| Crystal | Symmetry | Method | Magnetic moment per atom [μB per atom] |
|---|---|---|---|
| alpha-GaLiO₂ | - | HSE06 | 0.0 |
| Li₂SiF₆ | P321, #150 | r²SCAN+rVV10 | 0.0 |